a shorted capacitor of wurtzite Al0.75Y0.25N (0001) between Zr-ended ZrB2(0001) electrodes, 8 cation planes thick, ordered alloy with zigzag chains of the rarer cation, AlB2-type ZrB2 strained to fit the film, abrupt single-domain model
functional: r²SCAN+rVV10
remark: not checked against measurements
bulk ⟨Δz⟩ (mean out-of-plane polar cation–anion offset): 0.57 Å

the reaction CH3I* → CH3* + I* on Pt(111)
functional: harmonic transition-state theory on RPBE//rev-vdW-DF2
base-10 logarithm of the forward reaction rate constant in s⁻¹ at 200 °C: 4.2
base-10 logarithm of the forward reaction rate constant in s⁻¹ at 300 °C: 5.7
base-10 logarithm of the forward reaction rate constant in s⁻¹ at 400 °C: 6.8
common logarithm of the rate constant of the back reaction in s⁻¹ per site, at 300 °C and unit coverages: -3.0
common logarithm of the reaction probability per molecule striking the surface from the gas at 300 °C: -7.8

fully OH-functionalized Si(111), one OH per top-layer atom, surface Si atom (bonded to O and 2 Si, and to O of the adsorbate; 1.4 Å below the adsorbate-free surface's top heavy atom) beside reacted MoO2Cl2 (split into Cl2MoO (on O) and O (on Si)), θ = 0.87 nm⁻²
functional: r²SCAN on r²SCAN+rVV10 geometries
remark: an idealized termination; other products may be lower
net Bader charge of the silicon atom in the ground state: 1.43 e
Bader charge of Si with the core hole (hole charge included): 0.77 e

gas-phase ion-pair formation e⁻ + ZrH(vinyl)3 → ZrH(vinyl)2⁺ + C2H3⁻ + e⁻
functional: CCSD(T)//ωB97X-D3(BJ)
remark: not checked against measurements
E_th (thermochemical, 0 K): 9.07 eV

vitreous LaAlO3, reaction La-O + HCl → La-Cl + H-O of one molecule with one La-O bond, at one 2.5 Å bond chosen for a low-lying TS, where the attacked La has 6 O neighbors and the leaving O has 1 Al and 3 La, at 91°, 111° and 141° to the bond
functional: r²SCAN+rVV10
remark: a learned potential made the glass; the molecule falls apart with no barrier
calculated Γ-point band gap of the product supercell: 4.29 eV

OH-terminated α-cristobalite SiO2(101) with 4.9 single Si-OH groups per nm², band of the Si-O stretch of OH bonded to Si (mixed with the motion of the slab's own bonds; bend of OH bonded to Si; the higher in wavenumber of 2 such; 2 modes per cell) at the reacting site after the step O-HfBr3* + H2O → O-HfBr2(OH)* + HBr (earlier: HfBr4 binds at O-H and loses Br as HBr), cell covering 1.6 square nanometres
functional: DFT-PBEsol
remark: the product may have lower forms
mean length of the bonds involved in the stretch: 1.641 Å

hydroxyl-covered wurtzite-type ZnO(0001) bearing 5.6 bridge-bonded OH groups per square nanometer, surface O atom (bonded to H and Zn, and to Ti of the adsorbate; 0.7 Å above the adsorbate-free surface's top heavy atom) beside the adsorbed product of the step O-H* + Ti(OiPr)4 → O-Ti(OiPr)3* + iPrOH, θ = 0.92 nm⁻²
functional: r²SCAN on r²SCAN+rVV10 geometries
remark: the slab has an unscreened polarization field; the product may have lower forms
net Bader charge of the oxygen atom in the ground state: -1.30 e
Bader charge of O with the core hole (hole charge included): -0.81 e

amorphous In-Ga-Zn-O (In:Ga:Zn = 2:3:1), Ga atom (bonded to 4 O and 1 H; to 4 O without the defect; 1.75 Å from the defect) at an O vacancy holding one H (charge +1; as H on metal; the missing O was bonded to 2 Ga and 1 Zn; nearest metals Ga at 1.7 Å, Zn at 2.2 Å, Ga at 2.2 Å, Zn at 2.8 Å and Ga at 3.2 Å)
functional: DFT-r2SCAN
remark: not checked against measurements; a learned potential made the glass; includes a lasting rearrangement of the glass; without the cell's charged background, about 0.2 eV higher per unit of positive charge; with the core hole its sign may differ
Ga 1s BE shift (initial state only) vs. mean Ga BE of the defect-free film: 0.62 eV
ΔE_B(Ga 1s, initial state) with respect to the same site in the defect-free cell: 0.58 eV

hexagonal vanadium disilicide (VSi2) (space group No. 180), C40, [-12-10](0001) shear, all other σ_ij = 0
functional: DFT-r2SCAN
separation of the neighboring silicon atoms pulled apart most when sheared to 17.5% strain: 2.615 Å
separation of the neighboring silicon atoms pulled apart most when sheared to 19.2% strain: 2.634 Å
separation of the neighboring silicon atoms pulled apart most when sheared to 20.1% strain: 2.640 Å
separation of the neighboring silicon atoms pulled apart most when sheared to 21% strain: 2.648 Å
separation of the neighboring silicon atoms pulled apart most when sheared to 24.5% strain: 2.538 Å

2H-aluminum nitride, Tc-for-Al substitution (Tc_Al), spin state with total moment 2 μB for defect charge +2 and 1 μB for defect charge +1
functional: HISS
remark: this method missed its lab check
(+2/+1) charge transition level above the VBM: 2.13 eV
(+2/+1) charge transition level below the CBM: 4.48 eV

reaction WF6(g) + 3 chd(g) → W(s) + 3 C6H6(g) + 6 HF(g), chd: 1,3-cyclohexadiene
functional: optB88-vdW//rev-vdW-DF2
remark: this method missed its lab check, putting depositions too far uphill
reaction energy without zero-point or thermal corrections: 2.56 eV
ΔG_rxn (200 °C, each gas at 1 bar): -0.85 eV
ΔG_rxn (300 °C, each gas at 1 bar): -1.51 eV
ΔG_rxn (400 °C, each gas at 1 bar): -2.18 eV

reaction Al(N(CH3)2)I* → Al(N(CH3)2)* + I* on θ-CuAl2(101)
functional: non-spin-polarized r²SCAN+rVV10//rev-vdW-DF2 in VASP
remark: the same calculation in rev-vdW-DF2 missed its lab check; these minima needn't be the lowest
forward activation energy from the local minimum immediately preceding the transition state: 0.410 eV
activation energy for the back reaction from the local minimum just after the saddle point: 0.249 eV

SiH4(ads) → SiH3(ads) + H(ads) on Mo(110) at an I precoverage of 6.2 nm⁻², 1.12 nm² of surface per periodic cell
functional: r²SCAN+rVV10//rev-vdW-DF2
remark: the same calculation in rev-vdW-DF2 missed its lab check on clean surfaces' barriers; the saddle is mainly another motion than the bond's breaking; the clean surface's value is doubtful; it binds differently on the clean surface
TS energy shift, covered minus clean surface, gas-referenced: 2.63 eV

beta-silicon nitride, C–B complex (C_Si–B_Si), net magnetization 2 μB (q = +1), 1 μB (q = 0), metastable geometry for q = 0
functional: DFT-r2SCAN
remark: such barriers missed their lab check, and real ones can be far lower
classical thermal barrier for hole capture from the 1D configuration-coordinate model, starting charge state 0: 0.07 eV

Ru substituting for Al at the coincidence interface of Al3Sc(111) with N-terminated TiN(111), one solute atom per 0.87 nm², matched at 1:4 surface cells, rotated by 0°, TiN strained by -3.4% and -3.4%
functional: DFT-PBEsol
remark: the same calculation in r2SCAN missed its lab check; an idealized interface, with no sites tried inside the TiN; the conductor would break within itself first
free-surface minus interface segregation energy per solute atom (Rice-Wang, negative = embrittling), with the solute on the Al3Sc fracture surface: 0.55 eV

hexagonal tantalum nitride (TaN) (space group No. 189), V_N–He complex
functional: r²SCAN+rVV10 on rescaled r²SCAN geometries
remark: not checked against measurements
base-10 logarithm of the number of vacancies per host atom needed to bind half of the helium atoms at 100 °C: -15.1
base-10 logarithm of the number of vacancies per host atom needed to bind half of the helium atoms at 400 °C: -8.5
base-10 logarithm of the number of vacancies per host atom needed to bind half of the helium atoms at 800 °C: -5.5

Zn at the (114)[1-10] Σ9 STGB of fcc Ir, substitutional at Ir site, 3.19 solute atoms/nm²
functional: r²SCAN + Landauer transport
remark: this method missed its lab check on pure metals' clean boundaries; a lower structure may exist; may not be converged
added area-specific resistance vs. the undoped boundary: 0.101 fΩ m²
specific resistance (resistance × area): 0.651 fΩ m²
mean electron reflectance: 57.2 %
Landauer conductance per unit cross-sectional area: 0.8783 ×10¹⁵ S/m²

near-interface Zn_Si in an a-SiO2/a-InGaZnO4 stack, z = 1.1 Å into a-SiO2 (z = 0 at interface 1), bonding neighbors: 4 O
functional: DFT-HSE06
remark: one site in one model; this method missed its lab check
A_iso(17O) of the atom with the highest spin population, q = -1: -50.2 MHz

aqueous-phase reaction of OH⁻ with Si(SiH3)F2-SiH3 (Si cluster model) that breaks the Si-Si bond, no added explicit water, 1 mol L⁻¹ etchant, associative reaction path
functional: ωB97M-V/C-PCM//B3LYP-D4
remark: this method missed its lab check; with so few waters the separated reactants lie too high, so the etchant seems too reactive
ΔG of the reactant complex vs. separated reactants (25 °C): 19.7 kJ mol⁻¹
G_rel of the 1st intermediate (adduct, T = 25 °C, referenced to separated reactants): -142.0 kJ mol⁻¹
relative Gibbs energy of TS2 (Si-Si cleavage, 25 °C, separated reactants = 0): -110.8 kJ mol⁻¹
Gibbs free energy of the second intermediate (bond cleaved, new group on the central atom) relative to the separated reactants at 25 °C: -122.9 kJ mol⁻¹
G_rel of the product complex (25 °C, reference: infinitely separated reactants): -208.6 kJ mol⁻¹

amorphous In-Ga-Zn-O (In:Ga:Zn = 1:2:1), Ga atom (bonded to 4 O; 3.00 Å from the defect) at interstitial H (charge +1; as a hydroxyl; nearest metals Ga at 2.5 Å, Zn at 2.5 Å, Zn at 2.6 Å, In at 2.8 Å and Ga at 3.0 Å)
functional: DFT-r2SCAN
remark: such values missed their lab check; a learned potential made the glass
NQCC C_Q for Ga-71: 13.4 MHz
asymmetry parameter η of the electric field gradient tensor: 0.83

hydrogenated amorphous silicon carbonitride (SiCN:H) with 21% H (modelled as Si46N32C26H28), reaction Si-H + HCl → Si-Cl + H2 of one molecule with one Si-H bond, mean over 3 typical bonds
functional: PBE0-D3(BJ) on r²SCAN+rVV10 geometries
remark: barely checked against measurements; the glass is a bond-switching model; this glass's gap and easiest reactions may be those of defects; probably about 0.2 eV too low, to judge by coupled cluster on molecules; many such bonds gave no path
E(TS) − E(free molecule) − E(empty glass): 1.14 eV
E_act with respect to the molecule's most favorable state next to the bond: 0.90 eV

amorphous In-Ga-Zn-O (In:Ga:Zn = 1:3:2), Zn atom (bonded to 2 O and 1 H; to 3 O without the defect; 1.51 Å from the defect) at an O vacancy with one H 2.1 Å away (charge -1; as H on metal; the missing O was bonded to 1 In, 1 Ga and 1 Zn; the metals nearest to the vacant site are Zn at 1.5 Å, Ga at 1.6 Å, In at 2.4 Å, Ga at 3.1 Å and Zn at 3.3 Å)
functional: DFT-r2SCAN
remark: not checked against measurements; a learned potential made the glass; the structure isn't a minimum in HSE06; metals trap two of the electrons, and in HSE06 such forms are almost never as stable as charge +1; without the cell's charged background, about 0.2 eV higher per unit of positive charge; with the core hole its sign may differ
Zn 1s BE shift (initial state only) vs. mean Zn BE of the defect-free film: 1.03 eV
ΔE_B(Zn 1s, initial state) with respect to the same site in the defect-free cell: 0.37 eV

anatase TiO2 (space group I41/amd), Ni on Ti's site, charge +1, spin 1/2, about Cs symmetry, nucleus: O with 1 Ni at 1.88 Å and 2 Ti at 1.96 to 1.99 Å, 2.6 Å from the atom with the most spin, mean of 2 alike
functional: DFT-HSE06
remark: a lower, rearranged state exists
p-orbital spin population in the atom's PAW sphere: 0.027 electrons

gas-phase dissociative electron attachment e⁻ + YCl2(OtBu) → YCl2 + OtBu⁻
functional: CCSD(T)//ωB97X-D3(BJ)
remark: not checked against measurements
E_th (thermochemical, 0 K): 3.42 eV

non-crystalline In-Ga oxide of metal composition In:Ga = 1:2, Ga atom (bonded to 5 O; 3.96 Å from the defect) at interstitial H (charge -1; as a hydroxyl; nearest metals Ga at 2.5 Å, In at 2.7 Å, Ga at 2.8 Å, Ga at 3.0 Å and In at 3.1 Å)
functional: DFT-r2SCAN
remark: not checked against measurements; a learned potential made the glass; metals trap two of the electrons, and in HSE06 such forms are almost never as stable as charge +1; without the cell's charged background, about 0.2 eV higher per unit of positive charge; with the core hole its sign may differ
Ga 1s BE shift (initial state only) vs. mean Ga BE of the defect-free film: -0.20 eV
ΔE_B(Ga 1s, initial state) with respect to the same site in the defect-free cell: 0.01 eV

cubic calcium fluoride, diffusion of interstitial N, path: the lowest for long-range travel, charge +1
functional: DFT-r2SCAN
remark: not checked against measurements
barrier height for migration: 0.68 eV
migration volume ΔV_m = ∂E_m/∂P: -0.6 Å3

β-phase ZrF4(100) with a single added ZrF4 unit, added Zr atom (originally bonded to 6 F) carrying 3 Br (the surface has 3 F fewer), simulation cell with a 1.54 nm² cross-section parallel to the surface
functional: r²SCAN+rVV10
remark: a state may be metastable
q_Bader(Zr): 2.52 e
net Bader charge of all ligands: -1.62 e
outward atomic displacement of Zr: 0.23 Å
bond length from the Zr atom to its nearest bonded surface atom: 2.06 Å
remaining back-bond count of the Zr atom to the surface: 3

gas-phase abstraction reaction of SiCl(CH3)3 with GeH3 to give Si(CH3)3 and GeH3Cl
functional: transition-state theory with Eckart tunneling on ωB97M-V//ωB97X-D3(BJ)
log10 P_rxn (per collision, T = 100 °C, high-pressure limit): -21.0
log10 P_rxn (per collision, T = 200 °C, high-pressure limit): -17.4
log10 P_rxn (per collision, T = 300 °C, high-pressure limit): -15.1
log10 P_rxn (per collision, T = 400 °C, high-pressure limit): -13.5

C-type yttrium oxide, H–N complex (H_i–N_O), charge -1, spin 1/2, about C1 symmetry, nucleus: O with 4 Y at 2.22 to 2.29 Å, 2.25 Å from the atom with the most spin
functional: DFT-HSE06
remark: this charge is never the stable one
¹⁷O hyperfine coupling (A_xx + A_yy + A_zz)/3: -13.9 MHz
anisotropic ¹⁷O hyperfine coupling constant b (A∥ = a + 2b): -3.34 MHz
¹⁷O quadrupole coupling constant: -0.96 MHz
η_Q: 0.87
N↑ − N↓ in the atom's Voronoi cell: 0.061 electrons
integrated s spin density inside the atomic PAW sphere: 0.002 electrons

SiCl(CH3)3(ads) → SiCl(CH3)2(ads) + CH3(ads) on Ni(111)
functional: rev-vdW-DF2
remark: this method missed its lab check; a lower path, on which other bonds change too, may exist
activation barrier relative to the adsorbed reactant: 1.44 eV
transition-state energy referenced to the vapour-phase reactant: 0.87 eV

aqueous Si–N hydrolysis of the SiF3-N(SiH3)2 cluster model of SiN_x with water as the attacking species, model with 4 extra explicit waters, reacting associatively in pure water
functional: ωB97M-V/C-PCM//B3LYP-D4
remark: this method missed its lab check; no saddle was found, so a constrained structure stands in for it
G(TS1) − G(separated reactants) for Si–O formation at 25 °C: 41.4 kJ mol⁻¹

clean Cu(100) surface, surface Cu atom (bonded to 8 Cu, and to O of the adsorbate; 0.1 Å above the adsorbate-free surface's top heavy atom; one of 2 alike) beside intact adsorbed H2O2, θ = 0.99 nm⁻²
functional: RPBE ΔSCF on r²SCAN+rVV10 geometries
remark: at best metastable, as a reacted form is lower
Cu 2p3/2 core-level binding energy (CLBE, Fermi-level reference, aligned to one measured peak): 932.40 eV
E_B(Cu 2p3/2) − E_B(substrate Cu 2p3/2): -0.41 eV